First-principles data

compound	space group	theory	ΔE_f [eV atom⁻¹]
Al4 Au2 Y3	#189	r²SCAN	-0.71
Cl4 K2 Mo1	#123	HSEsol	-1.63